C8H20Cl2CoN4O4 [P-1, No. 2]; r2SCAN+rVV10; average Bader charge of N -0.73 e; average Bader charge of H 0.18 e; average Bader charge of Co 1.30 e; average Bader charge of C 0.31 e; average Bader charge of O -0.77 e; average Bader charge of Cl -0.71 e
intermetallic MgIn2GaSn2 [Ibam, No. 72]; r2SCAN; average Bader charge of Mg 1.51 e; average Bader charge of In 0.08 e; average Bader charge of Ga -0.11 e; average Bader charge of Sn -0.78 e
CoSBr [Pmmn, No. 59]; r2SCAN+rVV10 shifted to the HSE06 gap; static refractive index n(0) 3.56; high-frequency dielectric constant 12.7; long-wavelength birefringence 1.976; birefringence Δn at 589 nm 0.490; direct optical absorption onset E_onset at 1 μm⁻¹ 1.31 eV; calculated blueshift of the absorption onset from the bandgap 0.17 eV
Eu2FeSbO7 [Imma, No. 74], Sb-121 Mossbauer data; r2SCAN; Sb Mössbauer isomer shift with respect to InSb 7.84 mm/s; eQV_zz(Sb) -5.41 mm/s; electric field gradient (EFG) V_zz at antimony nuclei 12.3 ×10²¹ V/m²; antimony electric field gradient (EFG) asymmetry parameter 0.35
KNaPuCl6 (potassium sodium plutonium chloride) [P-31c, No. 163]; r2SCAN+rVV10; hole effective density of states (Nv) at room temperature 2.4e+20 cm⁻³; splitting between the top valence band and the next same-spin band 0.00 eV; energy separation between the spin-up and spin-down valence-band maxima 0.78 eV
intermetallic Mn2Pd4Cu3 [C2/m, No. 12]; r2SCAN; net spin moment 0.00 Bohr magnetons per atom
CsNpSn2Br8 (cesium neptunium tin bromide) [P-1, No. 2]; r2SCAN+rVV10 shifted to the HSE06 gap; direct optical absorption onset E_onset at 1 μm⁻¹ 3.12 eV; calculated blueshift of the absorption onset from the bandgap 0.15 eV; direct optical absorption onset E_onset at 10 μm⁻¹ 4.60 eV; α at 589 nm (direct transitions only) 0.00 per μm; ideal solar cell efficiency for a 0.5 μm thick absorber with direct absorption only 3.3 %
Fe2GaO2(BO3) [Pbam, No. 55]; r2SCAN+U; average Bader charge of Fe 1.47 e; average Bader charge of Ga 2.00 e; average Bader charge of B 2.41 e; average Bader charge of O -1.47 e
C6H18I2N2 [P21/c]; HSE06; calculated electronic band gap 5.52 eV
intermetallic La2PdPt4Al3 [P-4m2, No. 115]; r2SCAN; minimum Pt–Al interatomic distance 2.49 Å; minimum Pd–Pt interatomic distance 2.71 Å; minimum La–Pt interatomic distance 3.09 Å
V6Mo5As (vanadium molybdenum arsenide) [Immm, No. 71]; r2SCAN; number of electrons in occupied 3d states per V atom 3.9; DOS-weighted average of E − E_F over occupied V 3d states -1.85 eV; number of electrons in occupied 4d states per Mo atom 5.4; DOS-weighted average of E − E_F over occupied Mo 4d states -2.35 eV; number of electrons in occupied 4s states per As atom 1.6; DOS-weighted average of E − E_F over occupied As 4s states -12.63 eV
intermetallic BaSr2Al9 [R-3m, No. 166]; r2SCAN; ε′(633 nm) -11; imaginary part of the relative permittivity at 633 nm 26
intermetallic SrCoIn5 [P4/mmm, No. 123]; r2SCAN; plasma frequency 3.14 eV; root mean square (RMS) electron velocity on the Fermi surface 5.04 ×10⁵ m/s; bulk resistivity × electron mean free path 26.8 ×10⁻¹⁶ Ω m²; smallest principal plasma frequency 3.12 eV; maximum plasma energy ħω_p 3.15 eV; ρ_0λ along the best axis 26.3 ×10⁻¹⁶ Ω m²
CsLiBeBr4 (cesium lithium beryllium bromide) [P21/m, No. 11]; r2SCAN+rVV10; atomic volume 28.5 Å3/atom
Sc2Zn [Cmcm]; r2SCAN; λ at the reflectance dip 550 nm; reflectivity at the dip 48 %
Na2AcTcN4 (sodium actinium technetium nitride) [Pmn21, No. 31]; r2SCAN shifted to the HSE06 gap; static refractive index n(0) 2.34; high-frequency dielectric constant 5.49; refractive index at a wavelength of 589 nm 2.52; long-wavelength birefringence 0.165; birefringence Δn at 589 nm 0.211; Abbe number 8.9
intermetallic MoPd9Cu2 [P4/mmm, No. 123]; r2SCAN; unsigned quadrupole coupling constant (QCC) of Cu 3.46 MHz; frequency of the uppermost Cu NQR line 1.73 MHz
intermetallic Ti2FeAl2 [I41/amd, No. 141]; r2SCAN; saturation magnetization 0.008 T; degree of spin polarisation at the Fermi energy -34 %
Li3Ru2O6 (lithium ruthenium oxide) [C2/m, No. 12]; r2SCAN; average Bader volume of Li 2.9 Å³; average Bader volume of Ru 10.1 Å³; average Bader volume of O 12.7 Å³
LiUO2(PO4)·4H2O [P4/n, No. 85]; r2SCAN+rVV10; average Bader charge of Li 0.91 e; average Bader charge of U 3.11 e; average Bader charge of H 0.63 e; average Bader charge of P 3.88 e; average Bader charge of O -1.30 e
Cu2HfTeSeS [C2/m, No. 12]; r2SCAN; conduction-band effective mass 0.59 m_e
C12H24Al2F12N24Zn3 [R-3, No. 148]; r2SCAN+rVV10; electric field gradient (EFG) V_zz at aluminum nuclei 0.051 ×10²¹ V/m²; aluminum electric field gradient (EFG) asymmetry parameter 0.00; unsigned quadrupole coupling constant (QCC) of Al 0.180 MHz; frequency of the uppermost Al NQR line 0.054 MHz
Ac3Al2VO9 (actinium aluminum vanadium oxide) [P-3m1, No. 164]; HSE06; magnitude of the largest V magnetic moment within atomic spheres 1.51 Bohr magnetons
Sc6C2PS3 [C2/m, No. 12]; r2SCAN; C44 87.2 GPa; C55 89.0 GPa; C66 90.0 GPa; C15 -12.1 GPa; C25 13.1 GPa; C35 0.2 GPa
intermetallic Ta5Nb6Au [Immm, No. 71]; r2SCAN; ratio of absorption cross-section to particle volume for a small sphere suspended in water at wavelengths of 400 to 700 nm 14 μm²/μm³; ratio of absorption cross-section to particle volume for a small sphere suspended in water at wavelengths of 700 to 1350 nm 3.5 μm²/μm³
intermetallic ThFe4Al8 [I4/mmm, No. 139]; r2SCAN (remark: metallic, and in good metals electrons carry most of the heat); Wiedemann–Franz estimate of the electron thermal conductivity in PBEsol at room temperature 20 W m-1 K-1; ratio of bulk modulus to shear modulus 1.37; longitudinal elastic wave velocity (v_l) 6.39 km s⁻¹; transverse acoustic velocity 3.89 km s⁻¹; mean acoustic wave velocity 4.29 km s⁻¹; Debye temperature T_D 518 K; amorphous limit of the lattice thermal conductivity 1.3 W m-1 K-1
intermetallic MgNiIn4 [I4/mcm, No. 140]; r2SCAN; DOS(E_F) 0.39 per eV per atom
cubic Laves phase SrPd2; r2SCAN; λ at the reflectance dip 700 nm; reflectivity at the dip 54 %
Al4GeO8 [C2/m]; r2SCAN; average Bader volume of Al 3.4 Å³; average Bader volume of Ge 6.0 Å³; average Bader volume of O 13.6 Å³
KCaNdCl6 (potassium calcium neodymium chloride) [P-31c, No. 163]; r2SCAN+rVV10; conduction-band effective mass 4.00 m_e
BaPb3Te4 (barium lead telluride) [Cmmm, No. 65]; r2SCAN+rVV10 shifted to the HSE06 gap; calculated blueshift of the absorption onset from the bandgap 0.17 eV; direct optical absorption onset E_onset at 10 μm⁻¹ 1.97 eV; α at 589 nm (direct transitions only) 22 per μm; ideal solar cell efficiency for a 0.5 μm thick absorber with direct absorption only 26.9 %
Fr2Al2Sb3 (francium aluminum antimonide) [C2/m, No. 12]; r2SCAN+rVV10; aluminum 3p density of states at the Fermi energy per eV per aluminum atom 0.15; antimony 5s density of states at the Fermi energy per eV per antimony atom 0.034; antimony 5p density of states at the Fermi energy per eV per antimony atom 0.24